Calculated properties

formula & symmetry & case & theory & static dielectric constant & measured \\
\hline
cubic barium zirconate & Pm$\bar{3}$m & +1% axial strain in the [001] direction & DFT (PBEsol) & 83.0 & unstrained BaZrO3 (Pm-3m): static permittivity = 43 (ceramic, at 1 MHz) \\
RbBrF2 & R-3m & -0.75% biaxial strain in the (0001) plane & DFT (PBEsol) & 5.4 & - \\
Be4Se3O & P-43m & +2% uniaxial strain along [110] & DFT (PBEsol) & 10.0 & - \\
ZrGeO4 & I-4m2 & - & DFT (PBEsol) & 13.4 & - \\
calcium stannate & C2/m & - & DFT (r2SCAN) & 11.5 & CaSnO3 (perovskite, Pnma): static permittivity = 14 (ceramic, 293 K, at 1 MHz) \\
InAlWO6 & P-31c & biaxially strained by +2% in the (0001) plane & DFT (PBEsol) & 25.6 & - \\
strontium peroxide & Cmcm & ε = -3% along [100], all other strain components zero & DFT (r2SCAN) & 6.3 & - \\
RbLiZnS2 & C2/c & +4.5% biaxial strain in the (100) plane & DFT (PBEsol) & 10.8 & - \\
RbCu$_3$SSe & P3m1 & with the lattice vectors of CsCu$_3$SSe & DFT (r2SCAN) & 7.4 & - \\
TiGeSi$_2$O$_8$ & Immm & (001) plane strained biaxially by +0.8% & DFT (PBEsol) & 22.5 & - \\
BeAl$_2$Te$_2$Se$_2$ & P1 & - & DFT (PBEsol) & 9.8 & - \\
NiAs-type magnesium selenide & P6$_3$/mmc & - & r2SCAN+D4 & 14.3 & - \\
Li$_2$TlAsS$_4$ & I$\bar{4}$2m & - & DFT (PBEsol) & 12.9 & - \\
Rb$_2$AuF & R$\bar{3}$m & - & DFT (PBEsol) & 7.7 & - \\
CaSc$_2$SnO$_6$ & R3 & with the lattice vectors of CaY$_2$SnO$_6$ & DFT (PBEsol) & 24.2 & - \\
InScMo2O8 & P-3m1 & on the lattice of InAlMo2O8 & DFT (PBEsol) & 13.1 & - \\